With DFT (PBEsol), we obtain for PtAuGa2 (Pmc21) a bulk modulus of 133 GPa.